First-principles data

ωB97M-V//r2SCAN+rVV10 run on a-SiO2 slab with 4.1 surface OH per nm², (cyclopentadienyl)tris(dimethylamido)hafnium adsorbed on a full inhibitor layer of 1,2,4-triazole (bound by triazole + OH* → C2H2N3* + H2O; 3.4 per nm²), surface cell area 1.45 nm² (remark: not checked against measurements; one patch of a glass that a learned potential made; the slab has a lower form) finished: adsorption energy for molecular (undissociated) adsorption, negative if favourable = -1.03 eV
rev-vdW-DF2//r2SCAN+rVV10 run on clean ruthenium (0001) surface, bis(cyclopentadienyl)ruthenium adsorbed on a full inhibitor layer of (dimethylamino)trimethylsilane (bound by SiMe3(NMe2) → SiC5H14N* + ½ H2; 1.9 per nm²), surface cell area 1.57 nm² (remark: not checked against measurements) finished: adsorption energy for molecular (undissociated) adsorption, negative if favourable = -0.48 eV
optB88-vdW//r2SCAN+rVV10 run on clean tungsten (110) surface, bis(ethylbenzene)molybdenum adsorbed on a full inhibitor layer of pyridine (bound by pyridine → C5H4N* + ½ H2; 4.7 per nm²), surface cell area 1.48 nm² (remark: not checked against measurements; a structure isn't fully relaxed) finished: adsorption energy for molecular (undissociated) adsorption, negative if favourable = -0.95 eV
r2SCAN+rVV10 run on clean molybdenum (110) surface, 1-hexyne adsorbed, surface cell area 1.12 nm² finished: adsorption energy for molecular (undissociated) adsorption, negative if favourable = -4.65 eV
rev-vdW-DF2//r2SCAN+rVV10 run on amorphous Al2O3 with 7.2 OH per nm², HfCl4 adsorbed on a full inhibitor layer of butylphosphonic acid (bound by BuPO3H2 + OH* → PC4H10O3* + H2O; 5.4 per nm²), less one molecule per cell,, 1.11 nm² cell (remark: not checked against measurements; it binds more strongly between the inhibitors; one patch of a glass that a learned potential made; the reference layer relaxed to a lower form; the slab has a lower form) finished: adsorption energy for molecular (undissociated) adsorption, negative if favourable = -0.68 eV
r2SCAN+rVV10 run on a-HfO2 slab with 6.7 surface OH per nm², B2H6 adsorbed, surface cell area 1.19 nm² (remark: not checked against measurements; one patch of a glass that a learned potential made) finished: adsorption energy for molecular (undissociated) adsorption, negative if favourable = -0.57 eV
optB88-vdW//r2SCAN+rVV10 run on bare Cu(111), tetrakis(dimethylamido)zirconium adsorbed on a full inhibitor layer of butanethiol (bound by BuSH → C4H9S* + ½ H2; 6.1 per nm²), less one molecule per cell,, 1.48 nm² cell (remark: not checked against measurements) finished: adsorption energy for molecular (undissociated) adsorption, negative if favourable = -0.91 eV
optB88-vdW//r2SCAN+rVV10 run on clean TiN (100) facet, tricarbonyl(trimethylenemethane)ruthenium adsorbed on a full inhibitor layer of thiophene (bound by thiophene → C4H3S* + ½ H2; 3.9 per nm²), less one molecule per cell,, surface cell area 1.78 nm² (remark: not checked against measurements) finished: adsorption energy for molecular (undissociated) adsorption, negative if favourable = -1.31 eV
optB88-vdW//r2SCAN+rVV10 run on monoclinic ZrO2(-111), hydroxylated (4.5 bridging OH per nm²), tricarbonyl(trimethylenemethane)ruthenium adsorbed on a full inhibitor layer of 3-hexyne (bound by hexyne + H* → C6H11*; 3.0 per nm²), surface cell area 1.33 nm² (remark: not checked against measurements) finished: adsorption energy for molecular (undissociated) adsorption, negative if favourable = -0.62 eV
optB88-vdW//r2SCAN+rVV10 run on Cu2O(100) surface bearing 5.6 bridging OH groups per nm², representing the native oxide of copper, trimethylaluminium adsorbed, surface cell area 1.43 nm² (remark: not checked against measurements) finished: adsorption energy for molecular (undissociated) adsorption, negative if favourable = -1.31 eV
optB88-vdW//r2SCAN+rVV10 run on a-TiO2 slab with 4.1 surface OH per nm², bis(tert-butylimido)bis(dimethylamido)molybdenum adsorbed, surface cell area 1.46 nm² (remark: not checked against measurements; one patch of a glass that a learned potential made) finished: adsorption energy for molecular (undissociated) adsorption, negative if favourable = -1.82 eV
r2SCAN+rVV10 run on amorphous Si3N4 surface with 4.3 NH2 nm⁻² and 4.3 NH nm⁻², trimethoxy(propyl)silane adsorbed, surface cell area 1.16 nm² (remark: not checked against measurements; one patch of a glass that a learned potential made; the slab has a lower form) finished: adsorption energy for molecular (undissociated) adsorption, negative if favourable = -0.92 eV